First-principles data

Formula, Case, Theory, Remark, Result
amorphous InGaZnO4 of low density (5.53 g/cm³), "O atom (neighbours Ga at 1.88 Å (which has 4 O), Ga at 1.91 Å (4 O), Zn at 2.06 Å (4 O), Zn at 2.40 Å (4 O); 2.29 Å from the defect) at an O vacancy (charge 0; the missing O was bonded to 1 In, 1 Ga and 1 Zn; nearest metals Zn at 2.2 Å, In at 2.2 Å, Ga at 2.6 Å, Zn at 3.2 Å and Zn at 3.3 Å), 1 eV broadening, energy scale calibrated to ZnO's measured peak", r2SCAN with half a core hole, such values missed their lab check; a learned potential made the glass; it may ionize in a larger cell, O K-edge XANES onset energy at σ = 0.25 Mb 532.74 eV; spectral centroid E_c of the oxygen K-edge absorption in the range 528 to 548 eV 538.55 eV; O K-edge XAS peak position (1st of 2 peaks) 535.7 eV; O K-edge photoabsorption peak location (no. 2 of 2) 545.9 eV
amorphous GaZnO_x (Ga/Zn = 2/1), "O atom (neighbours Ga at 1.83 Å (which has 5 O), Ga at 1.85 Å (4 O), Zn at 1.99 Å (4 O)), sample 4, generated by quenching, no defect introduced, smeared by 1 eV, energy axis anchored to the peak position measured for ZnO", r2SCAN with half a core hole, such values missed their lab check; a learned potential made the glass, O K-edge XANES onset energy at σ = 0.25 Mb 532.34 eV; spectral centroid E_c of the oxygen K-edge absorption in the range 528 to 548 eV 539.55 eV; O K-edge XAS peak position (1st of 3 peaks) 534.3 eV; O K-edge photoabsorption peak location (no. 2 of 3) 539.3 eV; position of the 3rd of 3 oxygen K-edge X-ray absorption peaks 545.0 eV
amorphous indium gallium zinc oxide with an atomic ratio of In:Ga:Zn = 3:2:1, "O atom (neighbours Zn at 1.90 Å (which has 4 O), In at 2.08 Å (5 O), In at 2.10 Å (6 O)), sample 6, generated by quenching, no defect introduced, smeared by 1 eV, energy axis anchored to the peak position measured for ZnO", r2SCAN with a full core hole, such values missed their lab check; a learned potential made the glass, O K-edge XANES onset energy at σ = 0.25 Mb 531.06 eV; spectral centroid E_c of the oxygen K-edge absorption in the range 528 to 548 eV 538.49 eV; O K-edge XAS peak position (1st of 2 peaks) 532.5 eV; O K-edge photoabsorption peak location (no. 2 of 2) 539.8 eV